Relaxed structures from a DFT study of these cases:
- Ti on Si's site with added H near the interface of Si4O5N2 on Si(001)
- Ti on Si's site near the interface of Si4O5N2 on Si(001)

They can include metastable forms and reference structures, such as a clean host or a free molecule. Learned potentials proposed many of the starting structures, and made any amorphous part.

A periodic cell (H7N22O54Si153Ti, charge -4, net moment 1 μB), relaxed in r2SCAN:
237
Lattice="11.5491 0 0 0 11.5491 0 -0.5436 -0.5228 28.8671" pbc="T T T"
O 10.907 7.292 0.159
O 0.423 11.319 0.217
O 3.299 11.304 0.269
Si 10.332 11.412 0.496
Si 9.289 3.822 0.562
O 5.142 6.014 0.57
Si 4.562 7.523 0.634
Si 4.938 11.246 0.627
Si 2.207 3.558 0.667
Si 5.196 3.273 0.835
Si 9.466 7.45 1.023
Si 2.271 7.58 1.016
Si 1.849 11.339 1.087
Si 9.554 1.769 1.781
O 5.573 8.082 1.776
Si 5.467 5.225 2.026
Si 1.783 5.513 2.013
Si 9.55 9.591 1.954
Si 5.481 1.437 2.115
Si 1.828 1.814 2.2
Si 9.371 5.497 2.212
Si 5.542 9.66 2.272
Si 1.82 9.424 2.371
Si 7.576 1.714 3.215
Si 11.348 1.835 3.376
Si 7.379 5.601 3.397
Si 11.393 5.559 3.407
Si 7.617 9.639 3.378
Si 3.642 5.555 3.488
Si 11.337 9.45 3.509
Si 3.687 1.715 3.601
Si 3.696 9.555 3.727
Si 7.46 3.631 4.702
Si 7.492 7.598 4.707
Si 7.58 -0.067 4.799
Si 11.366 3.688 4.822
Si 11.339 7.489 4.815
Si 11.359 11.442 4.783
Si 3.679 3.674 4.894
Si 3.683 7.504 4.878
Si 3.645 11.441 5.039
Si 9.389 3.681 6.103
Si 9.393 7.519 6.14
Si 1.725 3.675 6.217
Si 5.622 3.673 6.201
Si 1.72 7.527 6.19
Si 5.63 7.548 6.184
Si 1.669 11.421 6.248
Si 5.657 11.42 6.216
Si 9.466 11.43 6.185
Si 9.439 1.802 7.535
Si 5.616 5.613 7.542
Si 9.401 5.586 7.49
Si 1.699 9.463 7.536
Si 5.602 9.477 7.544
Si 9.421 9.469 7.495
Si 1.715 1.778 7.6
Si 5.612 1.77 7.58
Si 1.724 5.611 7.565
Si 3.67 1.75 8.918
Si 7.533 1.772 8.92
Si 11.338 1.78 8.932
Si 3.674 5.632 8.918
Si 7.528 5.611 8.91
Si 11.312 5.59 8.881
Si 3.638 9.482 8.878
Si 7.524 9.484 8.904
Si 11.331 9.469 8.888
Si 11.322 7.534 10.211
Si 7.521 7.55 10.243
Si 3.641 -0.17 10.282
Si 11.337 -0.157 10.277
Si 7.508 -0.144 10.294
Si -0.175 3.686 10.295
Si 3.672 3.676 10.27
Si 7.505 3.686 10.275
Si 3.63 7.581 10.266
Si 1.71 -0.174 11.64
Si 5.566 -0.143 11.64
Si 9.429 3.635 11.614
Si 5.584 3.705 11.647
Si 1.663 7.546 11.586
Si 9.439 7.592 11.61
Si 5.592 7.663 11.576
Si 9.433 -0.177 11.673
Si 1.766 3.655 11.661
Si 9.467 5.607 12.848
Si 5.514 5.727 12.867
Si 9.438 1.739 13.047
Si 5.544 1.765 13.021
Si 1.749 5.615 12.959
Si 1.758 9.445 12.98
Si 5.629 9.535 13.037
Si 1.754 1.731 13.062
Si 9.421 9.47 13.087
Si 7.501 5.762 14.061
Si -0.218 5.429 14.256
Si -0.153 9.395 14.349
Si -0.187 1.676 14.437
Si 7.476 1.711 14.375
Si 3.67 5.798 14.357
H 2.444 10.733 14.375
Si 3.673 1.874 14.471
Si 7.524 9.617 14.497
Ti 3.638 9.473 14.556
Si 7.33 3.832 15.304
Si -0.115 7.359 15.531
Si 7.5 7.545 15.602
Si 3.6 3.88 15.73
Si -0.157 -0.279 15.805
Si -0.266 3.582 15.833
Si 3.756 0.005 15.87
Si 7.611 -0.023 16.055
Si 3.713 7.478 16.093
Si 9.075 3.847 16.762
Si 5.636 4.419 16.814
Si 9.48 7.082 16.753
Si 1.747 0.258 17.037
Si 5.778 6.746 16.985
Si 1.655 6.824 16.982
H 1.499 1.732 17.134
Si 1.677 4.356 17.076
Si 5.567 0.028 17.329
Si 9.693 -0.047 17.449
N 9.299 5.423 17.421
O 8.331 2.787 17.86
O 1.311 7.804 18.29
O 5.391 10.163 18.253
O 6.044 3.957 18.39
N 9.76 7.636 18.415
O 10.255 1.105 18.541
N 5.71 1.353 18.537
O 6.306 6.943 18.547
O 9.475 10.25 18.483
O 1.989 3.702 18.578
Si 6.925 2.624 18.67
Si 9.712 6.012 18.94
Si 1.852 -0.037 19.354
Si 9.39 8.941 19.415
O 11.143 5.459 19.482
O 3.412 8.681 19.569
Si 4.433 9.955 19.556
N 3.565 -0.091 19.671
Si 1.804 8.378 19.7
Si 4.56 1.324 19.835
Si 7.159 7.058 19.901
Si 10.873 1.32 20.035
N 1.048 1.495 20.002
N 7.809 8.668 20.034
Si 1.928 3.039 20.05
N 8.507 5.922 20.14
N 1.192 9.998 20.069
O 7.416 2.368 20.196
N 3.491 2.534 20.613
O 1.373 7.113 20.735
O 7.551 -0.293 20.842
Si 0.46 5.712 20.831
O 10.376 9.025 20.769
O 5.407 9.695 20.834
O 10.602 0 20.931
O 10.146 2.499 20.901
O 1.336 4.305 21.003
H 6.184 6.836 20.972
Si 7.012 9.745 21.075
Si -0.101 10.198 21.176
Si 7.047 1.195 21.276
N 5.37 1.163 21.411
Si 9.029 5.639 21.736
N 10.757 5.863 22.045
H 2.892 0.533 22.122
Si 3.871 1.621 22.101
Si 9.26 2.665 22.268
O 8.637 4.154 22.25
O 8.012 1.641 22.502
O 8.116 6.684 22.579
O 7.316 9.266 22.615
O 0.533 10.371 22.679
Si 7.236 7.809 23.319
O 5.648 7.412 23.366
O 10.2 2.445 23.56
O 3.927 2.065 23.674
H 1.274 4.747 23.727
Si 10.962 6.157 23.726
O 10.798 7.745 24.068
Si 1.008 10.887 24.163
H 7.085 4.381 24.329
N 0.865 5.462 24.314
O 3.229 8.075 24.326
O 2.517 -0.075 24.378
O 9.656 5.532 24.478
O 0.064 0.553 24.641
Si 4.713 7.504 24.685
Si 3.578 1.039 24.929
Si 10.495 1.672 24.944
N 7.837 7.747 24.922
N 0.879 9.477 25.121
N 7.112 4.952 25.162
Si 8.386 6.086 25.326
Si 10.904 8.753 25.34
O 4.915 0.266 25.413
O 4.605 6.018 25.365
O 9.792 9.919 25.415
Si 2.2 8.496 25.534
O 9.211 0.921 25.588
N 5.378 8.618 25.808
O 11.008 2.79 25.975
Si 1.351 5.544 25.971
Si 7.057 8.829 26.034
N 7.274 10.551 26.01
O 3.021 1.942 26.144
Si 5.736 5.134 26.167
O 1.815 7.075 26.211
Si 8.902 11.015 26.24
O 2.483 4.465 26.378
O 2.966 9.392 26.623
Si 5.931 -0.088 26.654
O 10.878 7.911 26.712
N 5.098 3.664 26.778
N 8.868 6.159 26.946
Si 3.405 3.283 27.023
N 0.002 5.258 27.002
Si 4.451 9.097 27.167
O 6.493 1.294 27.278
Si -0.389 3.614 27.357
O 6.298 6.038 27.402
Si 10.456 6.51 27.432
O 7.448 8.38 27.547
O 9.234 11.001 27.82
Si 6.075 2.743 27.934
N 5.102 10.527 27.869
Si 7.627 6.795 27.964
O 0.752 2.847 28.179
O 4.344 7.856 28.172
O 9.885 3.581 28.304
O 7.445 3.446 28.42
H 1.206 7.322 28.53
N 3.199 2.985 28.719

A periodic cell (H7N22O54Si153Ti, charge -3), relaxed in r2SCAN:
237
Lattice="11.5491 0 0 0 11.5491 0 -0.5436 -0.5228 28.8671" pbc="T T T"
O 10.912 7.297 0.161
O 0.416 11.335 0.235
O 3.302 11.317 0.277
Si 10.324 11.418 0.496
Si 9.294 3.832 0.562
O 5.144 6.022 0.57
Si 4.564 7.531 0.634
Si 4.941 11.254 0.623
Si 2.206 3.563 0.661
Si 5.2 3.28 0.832
Si 9.469 7.454 1.018
Si 2.272 7.588 1.009
Si 1.85 11.349 1.091
Si 9.556 1.779 1.788
O 5.569 8.085 1.787
Si 5.469 5.235 2.025
Si 1.786 5.524 2.009
Si 9.551 9.594 1.954
Si 5.483 1.448 2.119
Si 1.832 1.823 2.206
Si 9.374 5.506 2.213
Si 5.539 9.666 2.271
Si 1.819 9.43 2.367
Si 7.578 1.727 3.224
Si 11.351 1.849 3.381
Si 7.381 5.614 3.395
Si 11.397 5.567 3.408
Si 7.616 9.654 3.377
Si 3.644 5.564 3.487
Si 11.339 9.458 3.506
Si 3.691 1.726 3.607
Si 3.693 9.565 3.724
Si 7.464 3.651 4.704
Si 7.493 7.611 4.701
Si 7.58 -0.055 4.799
Si 11.368 3.701 4.826
Si 11.342 7.5 4.81
Si 11.359 11.451 4.777
Si 3.682 3.688 4.895
Si 3.684 7.515 4.871
Si 3.642 11.45 5.037
Si 9.394 3.706 6.11
Si 9.396 7.535 6.134
Si 9.467 -0.102 6.181
Si 1.729 3.689 6.217
Si 5.625 3.687 6.2
Si 1.721 7.54 6.184
Si 5.631 7.561 6.177
Si 1.667 11.434 6.245
Si 5.655 11.434 6.212
Si 9.434 1.819 7.528
Si 5.622 5.63 7.54
Si 9.41 5.613 7.502
Si 1.697 9.476 7.529
Si 5.602 9.49 7.537
Si 9.425 9.484 7.49
Si 1.711 1.791 7.596
Si 5.608 1.784 7.575
Si 1.727 5.627 7.561
Si 3.665 1.765 8.912
Si 7.529 1.786 8.911
Si 11.33 1.807 8.92
Si 3.676 5.644 8.912
Si 7.528 5.623 8.913
Si 11.328 5.623 8.895
Si 3.636 9.5 8.868
Si 7.524 9.497 8.895
Si 11.332 9.495 8.886
Si 7.529 7.566 10.242
Si 11.338 7.578 10.234
Si 3.625 -0.155 10.275
Si 7.505 -0.132 10.28
Si 11.323 -0.125 10.263
Si -0.183 3.708 10.291
Si 3.668 3.689 10.265
Si 7.505 3.694 10.27
Si 3.636 7.599 10.257
Si 1.693 -0.152 11.626
Si 5.558 -0.133 11.62
Si 5.583 3.704 11.636
Si 9.424 3.652 11.613
Si 1.694 7.562 11.615
Si 5.594 7.649 11.567
Si 9.442 7.609 11.616
Si 9.424 -0.153 11.663
Si 1.759 3.676 11.65
Si 9.468 5.62 12.849
Si 5.522 5.715 12.863
Si 1.731 1.748 13.044
Si 5.545 1.764 13.011
Si 9.427 1.755 13.044
Si 1.755 5.616 12.974
Si 1.721 9.471 12.985
Si 5.662 9.534 13.004
Si 9.411 9.496 13.074
Si 7.503 5.769 14.064
Si -0.219 5.441 14.258
Si -0.2 1.695 14.433
Si 7.467 1.72 14.377
Si 3.658 1.857 14.44
Si 3.686 5.745 14.354
Si -0.184 9.41 14.366
H 2.403 8.274 14.544
Ti 3.655 9.448 14.527
Si 7.521 9.605 14.51
Si 7.323 3.841 15.304
Si -0.127 7.367 15.54
Si 7.481 7.535 15.622
Si 3.598 3.847 15.745
Si -0.19 -0.26 15.8
Si -0.271 3.596 15.833
Si 3.743 0.03 15.904
Si 3.697 7.485 16.025
Si 7.604 -0.023 16.051
Si 9.069 3.849 16.76
Si 5.627 4.418 16.82
Si 9.469 7.081 16.765
Si 1.716 0.239 17.04
Si 1.655 6.819 16.976
Si 5.745 6.752 17.006
H 1.504 1.719 17.111
Si 1.675 4.353 17.081
Si 5.58 -0.007 17.338
N 9.29 5.421 17.426
Si 9.678 -0.046 17.464
O 8.323 2.77 17.839
O 5.379 10.136 18.247
O 1.326 7.797 18.285
O 6.039 3.939 18.387
N 9.762 7.631 18.422
O 10.249 1.102 18.547
N 5.694 1.336 18.512
O 9.467 10.242 18.483
O 1.982 3.681 18.573
O 6.3 6.926 18.559
Si 6.92 2.606 18.655
Si 9.709 6.005 18.948
Si 1.845 -0.052 19.365
Si 9.385 8.933 19.422
O 11.141 5.448 19.481
O 3.409 8.668 19.576
Si 4.428 9.94 19.564
N 3.56 -0.105 19.657
Si 1.801 8.365 19.705
Si 4.552 1.312 19.828
Si 7.155 7.047 19.913
Si 10.867 1.313 20.044
N 1.045 1.48 19.998
Si 1.924 3.027 20.05
N 7.803 8.659 20.035
N 8.506 5.914 20.146
N 1.186 9.987 20.07
O 7.414 2.341 20.174
N 3.487 2.521 20.604
O 1.369 7.101 20.732
O 7.553 -0.304 20.836
Si 0.456 5.7 20.834
O 10.371 9.019 20.774
O 5.406 9.692 20.836
O 10.596 -0.009 20.933
O 10.144 2.495 20.903
O 1.333 4.291 20.999
H 6.18 6.828 20.984
Si 7.012 9.737 21.08
Si -0.106 10.19 21.184
Si 7.048 1.183 21.27
N 5.369 1.153 21.396
Si 9.027 5.634 21.743
N 10.757 5.855 22.048
H 2.897 0.522 22.118
Si 3.873 1.612 22.098
Si 9.257 2.663 22.271
O 8.63 4.148 22.252
O 8.008 1.637 22.494
O 8.117 6.683 22.582
O 7.318 9.264 22.618
O 0.536 10.371 22.68
Si 7.237 7.807 23.324
O 5.649 7.414 23.369
O 10.197 2.443 23.561
O 3.932 2.06 23.667
H 1.266 4.735 23.738
Si 10.964 6.157 23.729
O 10.8 7.745 24.069
Si 1.011 10.888 24.166
H 7.087 4.378 24.336
N 0.869 5.464 24.315
O 3.23 8.081 24.328
O 2.519 -0.072 24.378
O 9.657 5.531 24.479
O 0.065 0.555 24.64
Si 4.713 7.507 24.687
Si 3.581 1.04 24.928
Si 10.496 1.673 24.946
N 7.84 7.748 24.926
N 0.88 9.479 25.123
N 7.114 4.954 25.166
Si 8.388 6.086 25.328
Si 10.906 8.755 25.341
O 4.92 0.271 25.413
O 4.605 6.023 25.369
O 9.793 9.92 25.418
Si 2.202 8.5 25.537
O 9.213 0.925 25.592
N 5.38 8.622 25.81
O 11.01 2.794 25.973
Si 1.354 5.548 25.973
Si 7.059 8.833 26.035
N 7.276 10.554 26.011
O 3.026 1.947 26.143
Si 5.737 5.14 26.169
O 1.818 7.078 26.214
Si 8.903 11.018 26.24
O 2.485 4.469 26.383
O 2.966 9.395 26.628
Si 5.935 -0.082 26.653
O 10.881 7.914 26.714
N 5.1 3.668 26.781
N 8.871 6.161 26.949
Si 3.407 3.287 27.022
N 0.006 5.261 27.006
Si 4.454 9.104 27.167
O 6.497 1.299 27.281
Si -0.387 3.618 27.354
O 6.3 6.041 27.406
Si 10.46 6.513 27.433
O 7.451 8.385 27.55
O 9.232 11.006 27.823
Si 6.08 2.748 27.931
N 5.104 10.535 27.869
Si 7.629 6.8 27.962
O 0.749 2.845 28.18
O 4.354 7.869 28.18
O 9.89 3.586 28.307
O 7.446 3.451 28.431
H 1.208 7.327 28.523
N 3.2 2.989 28.722

A periodic cell (H7N22O54Si153Ti, charge -3), relaxed in r2SCAN:
237
Lattice="11.5491 0 0 0 11.5491 0 -0.5436 -0.5228 28.8671" pbc="T T T"
O 10.905 7.292 0.162
O 0.406 11.341 0.245
O 3.292 11.323 0.285
Si 10.313 11.423 0.496
Si 9.291 3.832 0.568
O 5.134 6.019 0.58
Si 4.555 7.529 0.641
Si 4.931 11.252 0.627
Si 2.197 3.56 0.671
Si 5.193 3.277 0.84
Si 9.462 7.452 1.018
Si 2.261 7.585 1.019
Si 1.84 11.352 1.101
Si 9.544 1.78 1.8
O 5.554 8.083 1.798
Si 5.457 5.233 2.035
Si 1.773 5.521 2.024
Si 9.539 9.593 1.955
Si 5.468 1.446 2.131
Si 1.817 1.823 2.222
Si 9.362 5.508 2.221
Si 5.523 9.665 2.278
Si 1.804 9.429 2.372
Si 7.564 1.725 3.242
Si 11.333 1.852 3.403
Si 7.369 5.61 3.407
Si 11.379 5.564 3.427
Si 7.603 9.654 3.38
Si 3.631 5.561 3.501
Si 11.323 9.46 3.513
Si 3.676 1.727 3.623
Si 3.676 9.565 3.732
Si 7.443 3.649 4.723
Si 7.474 7.613 4.708
Si 7.561 -0.061 4.811
Si 11.322 7.503 4.821
Si 11.338 11.449 4.794
Si 3.66 3.687 4.915
Si 11.336 3.701 4.856
Si 3.666 7.515 4.88
Si 3.623 11.448 5.049
Si 9.356 3.703 6.149
Si 9.373 7.541 6.145
Si 9.443 -0.105 6.199
Si 1.706 3.688 6.236
Si 5.605 3.685 6.218
Si 1.703 7.541 6.194
Si 5.612 7.563 6.187
Si 5.636 11.43 6.224
Si 1.647 11.432 6.258
Si 5.6 5.633 7.549
Si 9.363 5.631 7.527
Si 1.677 9.474 7.545
Si 9.392 9.485 7.515
Si 1.688 1.786 7.613
Si 5.587 1.776 7.592
Si 9.393 1.804 7.566
Si 1.7 5.632 7.577
Si 5.58 9.488 7.555
Si 3.644 1.758 8.928
Si 11.306 1.8 8.939
Si 3.656 5.647 8.92
Si 11.291 5.623 8.903
Si 3.614 9.496 8.889
Si 7.491 9.501 8.931
Si 11.31 9.492 8.899
Si 7.483 1.759 8.965
Si 7.483 5.662 8.955
Si 11.288 7.57 10.236
Si 3.622 -0.159 10.3
Si 11.294 -0.133 10.283
Si 3.66 3.69 10.264
Si 7.499 3.705 10.268
Si 11.348 3.708 10.296
Si 3.623 7.593 10.277
Si 7.435 7.606 10.322
Si 7.433 -0.164 10.362
Si 1.678 -0.14 11.631
Si 9.411 3.647 11.623
Si 1.748 3.674 11.639
Si 5.585 3.732 11.618
Si 1.66 7.527 11.584
Si 9.396 7.606 11.625
Si 5.483 -0.202 11.747
Si 9.393 -0.163 11.683
Si 5.498 7.754 11.702
Si 9.451 5.617 12.856
Si 5.507 5.734 12.86
Si 1.688 9.448 12.91
Si 1.734 1.76 13.048
Si 5.567 1.799 12.98
Si 1.737 5.607 12.973
Si 9.43 1.75 13.057
Si 9.33 9.485 13.087
Si 5.263 9.566 13.342
Si 7.486 5.773 14.072
Si -0.233 5.421 14.262
Si 3.677 5.769 14.336
Si -0.211 9.371 14.329
Si -0.186 1.676 14.441
Si 7.471 1.729 14.386
Si 3.694 1.976 14.381
Si 7.408 9.625 14.511
Ti 3.051 9.68 15.019
Si 7.322 3.848 15.319
Si -0.104 7.349 15.534
Si 7.504 7.556 15.615
Si 3.591 3.891 15.733
Si 3.992 0.212 15.818
Si -0.272 3.571 15.836
Si -0.094 11.241 15.763
Si 7.678 -0.026 16.047
Si 3.725 7.475 16
Si 9.077 3.852 16.766
Si 5.622 4.429 16.827
Si 9.492 7.088 16.759
H 2.566 9.563 16.756
Si 1.903 0.043 16.944
H 1.612 1.547 16.931
Si 1.688 6.797 16.968
Si 5.777 6.766 16.983
Si 1.672 4.334 17.063
Si 9.766 -0.066 17.44
Si 5.691 0.013 17.365
N 9.309 5.429 17.417
O 8.344 2.794 17.869
O 5.408 10.142 18.219
O 1.343 7.724 18.3
O 6.038 3.947 18.392
N 9.791 7.631 18.415
O 10.293 1.103 18.513
N 5.75 1.334 18.55
O 2.017 3.672 18.549
O 6.296 6.96 18.547
O 9.518 10.241 18.474
Si 6.942 2.631 18.684
Si 9.73 6.008 18.941
Si 1.896 -0.086 19.302
Si 9.424 8.935 19.415
O 11.155 5.441 19.479
Si 4.459 9.926 19.539
O 3.446 8.647 19.556
N 3.6 -0.119 19.656
Si 1.837 8.338 19.692
Si 4.585 1.297 19.844
N 1.091 1.454 19.926
Si 7.173 7.064 19.895
Si 10.915 1.3 20.01
Si 1.955 3.009 20.021
N 7.837 8.669 20.02
N 1.224 9.965 20.04
N 8.517 5.923 20.131
O 7.427 2.377 20.208
N 3.514 2.511 20.6
O 1.4 7.084 20.74
O 7.574 -0.295 20.831
Si 0.478 5.687 20.828
O 10.406 9.013 20.767
O 5.44 9.682 20.81
O 10.644 -0.019 20.901
O 10.191 2.475 20.885
O 1.347 4.268 20.975
H 6.201 6.849 20.969
Si 7.041 9.741 21.067
Si -0.059 10.181 21.161
Si 7.071 1.19 21.281
N 5.392 1.147 21.419
Si 9.041 5.631 21.729
N 10.773 5.851 22.041
H 2.911 0.519 22.118
Si 3.889 1.609 22.104
O 8.664 4.137 22.224
Si 9.299 2.654 22.252
O 8.053 1.626 22.495
O 8.123 6.668 22.577
O 7.336 9.256 22.605
O 0.573 10.366 22.662
Si 7.245 7.801 23.314
O 5.655 7.415 23.366
O 10.232 2.448 23.55
O 3.934 2.062 23.674
H 1.267 4.724 23.743
Si 10.969 6.151 23.724
O 10.802 7.738 24.069
Si 1.023 10.88 24.157
H 7.088 4.369 24.34
N 0.87 5.456 24.318
O 3.235 8.074 24.328
O 2.528 -0.077 24.382
O 9.659 5.526 24.473
O 0.07 0.543 24.629
Si 4.719 7.503 24.685
Si 3.584 1.04 24.933
Si 10.508 1.667 24.936
N 7.842 7.743 24.92
N 0.884 9.472 25.116
N 7.116 4.946 25.168
Si 8.39 6.081 25.324
Si 10.909 8.75 25.34
O 4.924 0.272 25.419
O 4.61 6.017 25.366
O 9.796 9.915 25.422
Si 2.204 8.493 25.535
O 9.218 0.92 25.574
N 5.382 8.617 25.813
O 11.015 2.781 25.977
Si 1.352 5.543 25.975
Si 7.063 8.829 26.031
N 7.277 10.552 26.013
O 3.026 1.943 26.151
Si 5.738 5.134 26.171
O 1.817 7.072 26.215
Si 8.906 11.019 26.235
O 2.483 4.464 26.389
O 2.968 9.386 26.63
Si 5.936 -0.086 26.66
O 10.884 7.909 26.715
N 5.098 3.665 26.79
N 8.87 6.157 26.946
Si 3.404 3.283 27.03
N 0.003 5.254 27.008
Si 4.455 9.097 27.17
O 6.497 1.295 27.293
Si -0.392 3.61 27.356
O 6.298 6.037 27.408
Si 10.458 6.509 27.433
O 7.454 8.381 27.546
O 9.231 11.021 27.82
Si 6.075 2.744 27.94
N 5.1 10.531 27.875
Si 7.628 6.796 27.959
O 0.741 2.841 28.191
O 4.352 7.864 28.186
O 9.882 3.579 28.307
O 7.437 3.451 28.445
H 1.198 7.316 28.531
N 3.192 2.987 28.732

A periodic cell (H7N22O54Si153Ti, charge -2, net moment 1 μB), relaxed in r2SCAN:
237
Lattice="11.5491 0 0 0 11.5491 0 -0.5436 -0.5228 28.8671" pbc="T T T"
O 10.911 7.297 0.162
O 0.404 11.343 0.259
O 3.3 11.32 0.291
Si 10.31 11.419 0.493
Si 9.295 3.838 0.563
O 5.139 6.023 0.573
Si 4.563 7.534 0.637
Si 4.94 11.253 0.62
Si 2.2 3.562 0.656
Si 5.198 3.282 0.828
Si 9.467 7.453 1.011
Si 2.268 7.591 1.006
Si 1.846 11.351 1.099
Si 9.555 1.784 1.793
O 5.557 8.079 1.805
Si 5.466 5.238 2.025
Si 1.785 5.527 2.007
Si 9.547 9.589 1.954
Si 5.48 1.451 2.122
Si 1.832 1.825 2.212
Si 9.371 5.512 2.216
Si 5.532 9.665 2.274
Si 1.815 9.429 2.367
Si 7.576 1.723 3.235
Si 11.349 1.854 3.388
Si 7.378 5.614 3.397
Si 11.397 5.565 3.409
Si 7.61 9.655 3.378
Si 3.641 5.563 3.489
Si 11.335 9.459 3.505
Si 3.689 1.725 3.613
Si 3.686 9.567 3.727
Si 7.47 3.653 4.705
Si 7.489 7.612 4.697
Si 7.575 -0.058 4.803
Si 11.37 3.703 4.83
Si 11.343 7.5 4.805
Si 11.356 11.451 4.775
Si 3.683 3.688 4.897
Si 3.685 7.514 4.867
Si 3.636 11.45 5.04
Si 9.396 3.708 6.111
Si 9.395 7.536 6.127
Si 1.661 -0.112 6.246
Si 9.466 -0.1 6.179
Si 1.73 3.687 6.218
Si 5.627 3.682 6.198
Si 1.722 7.538 6.18
Si 5.629 7.56 6.175
Si 5.65 11.433 6.213
Si 9.433 1.821 7.528
Si 5.628 5.628 7.538
Si 9.409 5.616 7.502
Si 1.695 9.476 7.528
Si 5.602 9.487 7.539
Si 9.427 9.484 7.49
Si 1.708 1.791 7.599
Si 5.608 1.781 7.578
Si 1.729 5.627 7.563
Si 3.663 1.764 8.911
Si 7.529 1.783 8.912
Si 11.328 1.809 8.921
Si 3.68 5.639 8.908
Si 7.532 5.621 8.913
Si 11.329 5.626 8.897
Si 3.635 9.5 8.865
Si 7.525 9.495 8.895
Si 11.334 9.494 8.886
Si 3.64 7.597 10.248
Si 7.533 7.564 10.24
Si 11.343 7.579 10.237
Si 3.625 -0.156 10.271
Si 7.508 -0.134 10.281
Si 11.324 -0.124 10.26
Si -0.184 3.708 10.289
Si 3.67 3.686 10.262
Si 7.508 3.692 10.269
Si 1.692 -0.154 11.624
Si 5.558 -0.136 11.618
Si 1.76 3.675 11.647
Si 5.585 3.699 11.635
Si 9.426 3.651 11.614
Si 1.701 7.561 11.615
Si 5.596 7.641 11.561
Si 9.444 7.607 11.619
Si 9.426 -0.154 11.663
Si 9.469 5.618 12.849
Si 5.524 5.711 12.861
Si 1.732 1.748 13.041
Si 5.548 1.76 13.011
Si 9.43 1.754 13.043
Si 1.756 5.614 12.972
Si 1.727 9.474 12.988
Si 5.668 9.523 12.993
Si 9.412 9.497 13.076
Si 7.505 5.768 14.061
Si -0.218 5.441 14.257
Si 3.689 5.738 14.349
Si -0.197 1.695 14.431
Si 7.471 1.717 14.374
Si 3.657 1.853 14.436
Si -0.181 9.411 14.366
H 2.413 8.287 14.548
Ti 3.668 9.456 14.528
Si 7.522 9.603 14.511
Si 7.327 3.839 15.3
Si -0.123 7.366 15.539
Si 7.487 7.533 15.619
Si 3.602 3.842 15.743
Si -0.186 -0.259 15.8
Si -0.269 3.595 15.832
Si 3.741 0.032 15.909
Si 3.704 7.481 16.014
Si 7.605 -0.023 16.052
Si 9.069 3.848 16.76
Si 5.631 4.416 16.817
Si 9.474 7.079 16.767
Si 1.716 0.238 17.044
Si 1.659 6.823 16.976
Si 5.751 6.751 17.004
H 1.513 1.721 17.101
Si 1.68 4.349 17.082
Si 5.581 -0.006 17.342
N 9.294 5.42 17.424
Si 9.681 -0.046 17.466
O 8.323 2.766 17.831
O 5.378 10.135 18.242
O 1.332 7.798 18.281
O 6.042 3.937 18.381
N 9.763 7.63 18.419
O 10.252 1.103 18.542
N 5.694 1.336 18.509
O 9.468 10.238 18.476
O 1.984 3.681 18.571
O 6.305 6.925 18.553
Si 6.922 2.604 18.655
Si 9.71 6.005 18.949
Si 1.847 -0.052 19.37
Si 9.386 8.932 19.422
O 11.143 5.449 19.477
O 3.411 8.668 19.572
Si 4.429 9.94 19.564
N 3.562 -0.104 19.653
Si 1.804 8.365 19.706
Si 4.553 1.313 19.829
Si 7.155 7.047 19.913
Si 10.868 1.313 20.043
N 1.046 1.48 19.995
N 7.803 8.659 20.033
Si 1.925 3.028 20.051
N 8.506 5.915 20.144
N 1.188 9.986 20.07
O 7.418 2.34 20.172
N 3.489 2.521 20.603
O 1.369 7.101 20.729
O 7.554 -0.304 20.833
Si 0.456 5.7 20.833
O 10.372 9.018 20.77
O 5.408 9.693 20.834
O 10.596 -0.011 20.927
O 10.145 2.496 20.9
O 1.333 4.292 20.996
H 6.177 6.827 20.98
Si 7.014 9.737 21.079
Si -0.106 10.19 21.184
Si 7.051 1.183 21.27
N 5.371 1.155 21.395
Si 9.027 5.633 21.743
N 10.757 5.856 22.046
H 2.9 0.522 22.118
Si 3.876 1.613 22.099
O 8.63 4.148 22.25
Si 9.259 2.663 22.27
O 8.011 1.636 22.493
O 8.116 6.682 22.581
O 7.319 9.264 22.617
O 0.533 10.373 22.68
Si 7.236 7.808 23.323
O 5.647 7.416 23.37
O 10.199 2.445 23.559
O 3.933 2.061 23.67
H 1.272 4.74 23.736
Si 10.964 6.157 23.728
O 10.799 7.744 24.07
Si 1.009 10.89 24.167
H 7.083 4.38 24.335
N 0.868 5.463 24.316
O 3.229 8.084 24.331
O 2.517 -0.071 24.38
O 9.657 5.531 24.479
O 0.063 0.556 24.644
Si 4.711 7.509 24.687
Si 3.578 1.041 24.928
Si 10.494 1.673 24.943
N 7.838 7.748 24.927
N 0.879 9.481 25.125
N 7.112 4.952 25.168
Si 8.387 6.086 25.326
Si 10.905 8.755 25.341
O 4.917 0.273 25.418
O 4.602 6.024 25.371
O 9.791 9.92 25.42
Si 2.2 8.502 25.539
O 9.209 0.926 25.591
N 5.378 8.622 25.813
O 11.002 2.794 25.977
Si 1.353 5.55 25.971
Si 7.059 8.833 26.035
N 7.273 10.555 26.014
O 3.025 1.946 26.147
Si 5.735 5.141 26.167
O 1.816 7.08 26.218
Si 8.901 11.02 26.235
O 2.482 4.47 26.389
O 2.964 9.392 26.637
Si 5.934 -0.081 26.653
O 10.879 7.916 26.717
N 5.098 3.669 26.785
N 8.869 6.159 26.949
Si 3.404 3.287 27.02
N 0.006 5.262 27.008
Si 4.453 9.105 27.167
O 6.495 1.299 27.291
Si -0.391 3.62 27.352
O 6.295 6.038 27.41
Si 10.458 6.514 27.43
O 7.449 8.385 27.552
O 9.227 11.012 27.823
Si 6.079 2.751 27.928
N 5.102 10.538 27.873
Si 7.625 6.799 27.956
O 0.739 2.839 28.185
O 4.361 7.878 28.193
O 9.892 3.596 28.317
O 7.441 3.451 28.445
H 1.204 7.324 28.519
N 3.195 2.99 28.726
